Calculated properties

Within LAK on r2SCAN geometries, a Zn atom (neighbours O at 1.90, 1.99, 2.01 and 2.02 Å; nearest metal In at 2.97 Å; 4.32 Å from the defect) at an O vacancy (charge +1; the missing O was bonded to 1 In and 2 Zn; nearest metals In at 1.9 Å, Zn at 2.4 Å, Zn at 2.7 Å, Ga at 3.2 Å and Ga at 3.4 Å) in low-density a-InGaZnO4 (ρ = 4.75 g/cm³) (remark: a learned potential made the glass; this form is never the stable one in HSE06) is found to have a l = 0 component of the spin population in the atom's PAW augmentation sphere of 0.005 electrons, an α minus β p-electron population in the atom's PAW sphere of 0.002 electrons and a net spin of d character in the atom's projector augmented-wave sphere of 0.001 electrons.